Calculated properties

| crystal | case | method | remark | result |
|---|---|---|---|---|
| hydrogen-passivated Si0.5Ge0.5(100)-2×1 surface (one H on each dimer atom) | C atom (in C9H21O3Ti; bonded to 3 H and C; one of 6 alike) of the adsorbed product of the step Si-H* + Ti(OiPr)4 → Si-Ti(OiPr)3* + iPrOH, 0.82 nm⁻² coverage | r2SCAN on r2SCAN+rVV10 geometries | one random arrangement of the alloy; the product may have lower forms | Bader charge of C (ground state) 0.04 e; Bader charge of C (with the core hole, counting its charge) -1.11 e; adsorbate's gain of Bader electrons with the core hole (which overstates the charge transfer) 0.17; range of the initial-state C 1s shifts over the like atoms (highest less lowest) 0.15 eV |
| OCH3-functionalized α-cristobalite SiO2(101) (4.9 groups/nm²) | C atom (in C6H6N; bonded to 2 C and N) of reacted aniline (split into C7H9N (with CH3 from the slab, with no bond to the surface) and H (on O)), 0.61 nm⁻² coverage | r2SCAN on r2SCAN+rVV10 geometries | other products may be lower | Bader charge of C (ground state) 0.43 e; Bader charge of C (with the core hole, counting its charge) -0.84 e; adsorbate's gain of Bader electrons with the core hole (which overstates the charge transfer) 0.17 |
| hydroxyl-covered (0001) face of alpha-Al2O3 bearing 15.3 bridged OH groups per square nanometre | C atom (bonded to 3 H and C; one of 2 alike) of intact adsorbed Mg(EtCp)2, 0.73 nm⁻² coverage | r2SCAN on r2SCAN+rVV10 geometries | partly dissociated, with a bond stretched by over 18% | Bader charge of C (ground state) 0.00 e; Bader charge of C (with the core hole, counting its charge) -1.11 e; adsorbate's gain of Bader electrons with the core hole (which overstates the charge transfer) 0.07; range of the initial-state C 1s shifts over the like atoms (highest less lowest) 0.17 eV |
| 4H-SiC | complex formed by a Be-on-Si substitution and a F-on-C substitution, 4H, q = +1, sites: C (4 Si at 1.89 Å) and Si (4 C at 1.89–1.90 Å) | r2SCAN | - | Bader charge of C (one atom 2.2 Å from the defect's centre) -2.78 e; Bader charge of C (mean over 2 atoms 2.4 Å from the defect's centre) -2.77 e; Bader charge of Si (mean over 2 atoms 2.6 Å from the defect's centre) 2.77 e; Bader charge of Si (one atom 3.0 Å from the defect's centre) 2.67 e; Bader charge of C (mean over 4 atoms 3.2 Å from the defect's centre) -2.73 e; Bader charge of C (mean over 2 atoms 3.4 Å from the defect's centre) -2.74 e |
| OH/H-terminated Si(100)-(2×1) (one of each per dimer, all OH on the same side of the dimer row) | C atom (in a molecule with no bond to the surface; bonded to 3 H and C) of intact adsorbed EtCOOH, 0.85 nm⁻² coverage | r2SCAN on r2SCAN+rVV10 geometries | the surface is metastable, as it has a lower form; at best metastable, as a reacted form is lower | Bader charge of C (ground state) 0.06 e; Bader charge of C (with the core hole, counting its charge) -1.09 e; adsorbate's gain of Bader electrons with the core hole (which overstates the charge transfer) 0.06 |
| hydroxylated monoclinic HfO2(001) surface (7.6 bridging OH/nm²) | C atom (bonded to H and 2 C) of intact adsorbed hexafluoroacetylacetone (enol), 0.95 nm⁻² coverage | r2SCAN on r2SCAN+rVV10 geometries | at best metastable, as a reacted form is lower | Bader charge of C (ground state) 0.07 e; Bader charge of C (with the core hole, counting its charge) -1.20 e; adsorbate's gain of Bader electrons with the core hole (which overstates the charge transfer) 0.21 |
| hydroxylated monoclinic ZrO2(-111) surface (4.5 bridging OH/nm²) | C atom (in C6H17HfN2O; bonded to 3 H and N; one of 2 alike) of the adsorbed product of the step O-Hf(NEtMe)3* + H2O → O-Hf(NEtMe)2(OH)* + HNEtMe (earlier: Hf(NEtMe)4 binds at O-H and loses NEtMe as HNEtMe), 0.75 nm⁻² coverage | r2SCAN on r2SCAN+rVV10 geometries | the product may have lower forms | Bader charge of C (ground state) 0.41 e; Bader charge of C (with the core hole, counting its charge) -0.74 e; adsorbate's gain of Bader electrons with the core hole (which overstates the charge transfer) 0.17; range of the initial-state C 1s shifts over the like atoms (highest less lowest) 0.07 eV |
| half-monolayer (2×1) phase of O in triply coordinated sites on Mo(110) | C atom (in C12H10Co2O6; bonded to H, C and 2 Co) of reacted dicobalt hexacarbonyl tert-butylacetylene (rearranged), 0.55 nm⁻² coverage | r2SCAN on r2SCAN+rVV10 geometries | other products may be lower | Bader charge of C (ground state) -0.27 e; Bader charge of C (with the core hole, counting its charge) -1.10 e; adsorbate's gain of Bader electrons with the core hole (which overstates the charge transfer) 0.79 |